Within rev-vdW-DF2, MoCl5 adsorbed on Mo(110) already carrying 5.3 CO adsorbates per square nanometre (1.12 nm² cell) (remark: an adsorbed state may be short-lived; it may split as it lands) is found to have a net Bader charge on the adsorbate of -1.64 e, a work function change on adsorption of 0.43 eV and a highest harmonic wavenumber of the adsorbate of 352 cm-1.